HSE06+TS (on r2SCAN+rVV10's structures) gives cyclododecasulfur (sulphur) (scheme: MBD, parts: molecules) a lattice energy in HSE06+TS of 91.8 kJ/mol.
r2SCAN gives AgInSiS4 (I-4, no. 82) a formation energy of -0.66 eV per atom.
HSE06 gives zirconium triselenide (P21/m, no. 11) a size of the change in the HSE06 band gap for 1% of stretch in the plane of 206.7 meV.
diffusion Monte Carlo on cohesion (with LDA's fixed nodes) gives Li2BaSiS4 (I-42m) a cohesive energy by diffusion Monte Carlo of 4.36 eV per atom.
r2SCAN+rVV10 gives the (110) surface plane of titanium tin oxide TiSn2O4 (P42/mbc, no. 135) an ionization energy of 4.92 eV.
r2SCAN+rVV10 predicts that CaNi3Al2 (P6/mmm) has a calculated band gap of 0.00 eV.
PBEsol+DMFT at 600 K with a fixed double counting, paramagnetic predicts that the Ti-Pd-Cu compound Ti4PdCu (Cmmm, no. 65) has a paramagnet's gap by DMFT of 0.0 eV, a mass enhancement by DMFT of 1.20, an electronic heat capacity coefficient γ by DMFT, per formula unit of 8.6 mJ/(mol K²), a largest instantaneous local moment along one axis by DMFT of 1.67 μB and a paramagnet's largest lasting local moment along one axis by DMFT of 0.10 μB.
r2SCAN predicts that Fe2Al3Si (Fd-3m) has a density of 4.75 g/cm³, an energy above competing phases of 8 meV/atom, a cohesive energy of 4.38 eV/atom and a states at Fermi level of 0.32 per eV per atom.
r2SCAN predicts that the Mn-Fe-Sn compound MnFe2Sn3 (Cmmm, no. 65) has a formation energy of 0.02 eV per atom.
r2SCAN+U gives Fe3(SO4)4·2H2O (P21/c, no. 14) a shear modulus of 39 GPa and a Young's modulus of 94 GPa.
HSE06+D3 gives the thulium silver sulfide TmAgS2 (I41md, no. 109) a density of 6.97 g/cm³ and an energy above competing phases of 14 meV/atom.
r2SCAN predicts that the FeB-type LaCu(001) surface has a work function of 2.74 eV.
r2SCAN predicts that ordered In0.75Al0.25N (I-42m, no. 121) has a formation energy of -0.45 eV per atom.
r2SCAN+U predicts that the magnesium molybdenum oxide MgMo2O4 (Fd-3m, no. 227) has a formation energy of -2.25 eV per atom.
r2SCAN+rVV10 gives the (001) surface of Ag3BiTe4 (C2/m) a surface energy of 0.49 J/m².
HSE06 predicts that Sr2Cu2CoO2Se2 (I4/mmm, no. 139) has a calculated band gap of 2.23 eV.
derived from the RPA on the volume (on r2SCAN's orbitals) gives monoclinic silver antimony disulfide (C2/c, no. 15) a density by the RPA of 5.18 g/cm³. Measurements on it find a density of 5.25 g/cm³ (miargyrite, specific gravity of mineral).
r2SCAN predicts that the rubidium platinum arsenide Rb2PtAs2 (Cmcm, no. 63) has a density of 5.53 g/cm³, an energy above competing phases of 6 meV/atom and a cohesive energy of 3.20 eV/atom.
r2SCAN gives the (104) surface of Ta4BeB3 (Pmm2) a surface energy of 3.78 J/m².
r2SCAN+U gives TbRhO3 (Pnma) a shear modulus of 78 GPa and a Young's modulus of 208 GPa.
PBEsol+DMFT at 600 K, paramagnetic gives Ba2Ti5O9 (P4/mmm) a mass enhancement by DMFT of 1.33, an electronic heat capacity coefficient γ by DMFT, per formula unit of 26.3 mJ/(mol K²), an instantaneous local moment by DMFT of 1.471 μB, a lasting local moment by DMFT of 0.27 μB and a paramagnet's gap by DMFT of 0.0 eV.
HSE06 gives rocksalt strontia a calculated least direct gap of 4.88 eV. In the lab, SrO (Fm-3m) shows a smallest direct gap of 5.79 eV (NaCl structure, 2 K, at X).
r2SCAN predicts that cobalt pentlandite (Co9S8) (remark: the magnetic order is undecided) has a largest atomic moment of 0.29 μB, a magnetisation of 0.00 T, a size of the spin polarisation at Fermi level of 0.00 % and a lead of parallel spins over the best other order of 0.0 meV per magnetic atom.
r2SCAN gives the (0001) surface plane of lithium niobite (LiNbO2) an ionization energy of 1.30 eV.